Simulation summary

compound	space group	system	theory	remark	result
AgAlCuTi	F-43m	on the lattice of ScAgCuAl	SCAN	-	density of states within about 0.2 eV of the Fermi level 0.475 states/eV per atom; mean Fermi velocity 4.616 10⁵ m/s
AgAu3In3Pd2	P-62m	at 10 GPa	LDA	-	density of states within about 0.2 eV of the Fermi level 0.309 states/eV per atom
L12 Ni3Sn	Pm-3m	-1.2% uniaxial strain along [001]	MS-B86bl	doubtful: the average over energy may be far from the value at the Fermi level itself, and can even change the other way	density of states within about 0.2 eV of the Fermi level 0.661 states/eV per atom
Ga2LaPd	Cmcm	-	GGA-PBEsol	-	density of states within about 0.2 eV of the Fermi level 0.707 states/eV per atom
AlInZnZr	Pmmm	-	HSE	-	density of states within about 0.2 eV of the Fermi level 0.196 states/eV per atom; mean Fermi velocity 10.66 10⁵ m/s
BaHfPd2Sb2	P-3m1	-	LAK	-	density of states within about 0.2 eV of the Fermi level 0.329 states/eV per atom
Sc4ZrN5	I4/m	+0.5% biaxial strain in the (100) plane	r2SCAN+SOC	-	density of states within about 0.2 eV of the Fermi level 0.144 states/eV per atom
A15 vanadium-gallium	-	spins alternating (111) planes	r²SCAN	-	density of states within about 0.2 eV of the Fermi level 1.149 states/eV per atom
TiNi4Au	F-43m	-	HSE	-	density of states within about 0.2 eV of the Fermi level 0.371 states/eV per atom
Ti5Mo4Al	P4/mmm	-	v2-sregTM	-	density of states within about 0.2 eV of the Fermi level 1.356 states/eV per atom
CuSr	P63/mmc	-	LAK	-	density of states within about 0.2 eV of the Fermi level 0.552 states/eV per atom
Co4FeSnZn2	P4/mmm	-	r²SCAN	-	density of states within about 0.2 eV of the Fermi level 0.812 states/eV per atom; spin polarisation near the Fermi level -53.21 %; largest spin moment on one atom 3.022 μB
GaLaNPt	P4/nmm	+1.2% uniaxial strain along [100]	GGA-PBEsol	-	density of states within about 0.2 eV of the Fermi level 0.325 states/eV per atom; energy relative to the unstrained cell 0.604 meV/atom; uniaxial stress, positive in tension 1.014 GPa
Hf3B2N	P-3m1	-	optPBE-vdW	-	density of states within about 0.2 eV of the Fermi level 0.273 states/eV per atom
Ta5Ti2	I4/mmm	-2.4% biaxial strain in the (100) plane	r²SCAN	-	density of states within about 0.2 eV of the Fermi level 1.576 states/eV per atom; energy relative to the unstrained cell 12.03 meV/atom; mean in-plane stress, positive in tension -4.114 GPa
Ag4In3Ni	P2/m	+3% biaxial strain in the (100) plane, other dimensions held	WC	-	density of states within about 0.2 eV of the Fermi level 0.374 states/eV per atom
Ga2Al2N3P	Cm	+1% uniaxial strain along [001]	GGA-PBEsol	-	density of states within about 0.2 eV of the Fermi level 0.039 states/eV per atom; energy relative to the unstrained cell 0.770 meV/atom; uniaxial stress, positive in tension 1.894 GPa
O6Pt3Tc	Cmmm	+3% biaxial strain in the (010) plane	HSE	-	density of states within about 0.2 eV of the Fermi level 0.155 states/eV per atom; energy relative to the unstrained cell 27.68 meV/atom; mean in-plane stress, positive in tension 13.03 GPa
BeAg2VSe4	I-4	-	r²SCAN	-	density of states within about 0.2 eV of the Fermi level 0.214 states/eV per atom; spin polarisation near the Fermi level 100 %; largest spin moment on one atom 1.309 μB
INU	P4/nmm	-	rev-vdW-DF2	doubtful	density of states within about 0.2 eV of the Fermi level 1.382 states/eV per atom; spin polarisation near the Fermi level 99.93 %
MnNi5Ga4	P4/mmm	-	LAK	-	density of states within about 0.2 eV of the Fermi level 0.492 states/eV per atom; spin polarisation near the Fermi level -23.19 %; largest spin moment on one atom 3.882 μB
Bi3InTl2	P4/mmm	-	r2SCAN+D4	-	density of states within about 0.2 eV of the Fermi level 0.445 states/eV per atom
AgLuSi	P-62m	+3.38% shear strain between [1-100] and [11-20]	r²SCAN	-	density of states within about 0.2 eV of the Fermi level 0.128 states/eV per atom; energy relative to the unstrained cell 4.216 meV/atom; shear stress 2.119 GPa
FePd8	I4/mmm	on the lattice of FeCo8	SOGGA	-	density of states within about 0.2 eV of the Fermi level 0.837 states/eV per atom; spin polarisation near the Fermi level -2.84 %; largest spin moment on one atom 2.813 μB